Calculated properties

When LaH$_{2}$I in R-3m is calculated with r2SCAN+rVV10, the effective mass of conduction electrons within the a–b plane is 1.5 m_0 and the conduction-band effective mass along c is 6.4 m_0.